Calculated properties

r²SCAN+rVV10 predicts that orthorhombic MgRa2As2 in Ibam has a ΔE_f of -1.16 eV per atom.

r2SCAN meta-GGA predicts that rhombohedral Zn2Mg4Ca in R-3m has a hyperbolic spectral bandwidth Δ(ħω) of 0.00 eV and an average imaginary part of the interband relative permittivity (800–2500 nm) of 40.

r2SCAN meta-GGA gives Sc2Ni2Ga in C2/c an elastic constant C11 of 187 GPa, an elastic constant C12 of 92.6 GPa, an elastic constant C13 of 87.2 GPa, an elastic constant C22 of 155 GPa, an elastic constant C23 of 91.9 GPa and an elastic constant C33 of 168 GPa.

r²SCAN shifted to the HSE06 gap gives orthorhombic RhLaS3 in Pnma a real part of the refractive index for E ∥ a at 589 nm of 4.08, a refractive index along the b axis at 589 nm of 4.64 and a refractive index n in the crystallographic c direction at λ = 589 nm of 3.87.

r²SCAN+rVV10 gives monoclinic C26H30O19 in C2 a VB1–VB2 splitting of 0.00 eV.

r²SCAN shifted to the HSE06 gap predicts that tetragonal protactinium tetrafluoride in P-421c has an optical absorption edge at 1 μm⁻¹ (direct transitions only) of 3.07 eV, a calculated absorption edge offset above E_g of 0.18 eV, an optical absorption edge at 10 μm⁻¹ (direct transitions only) of 3.30 eV, a coefficient of direct absorption for 589 nm light of 0.00 per μm and an ideal PCE at 0.5 μm absorber thickness (direct transitions only) of 3.2 %.

r2SCAN meta-GGA predicts that orthorhombic Zn5Pd5Ca2 in Pmmm has a 4d orbital population per Pd atom (occupied states) of 9.6, a mean energy of the filled palladium 4d states measured from the Fermi level of -3.06 eV, a 3d orbital population per Zn atom (occupied states) of 10 and a mean energy of the filled zinc 3d states measured from the Fermi level of -7.48 eV.

r2SCAN meta-GGA predicts that orthorhombic WMg3N3 in Cmcm has a W-site V_zz of -72.7 ×10²¹ V/m² and a tungsten electric field gradient (EFG) asymmetry parameter of 0.44.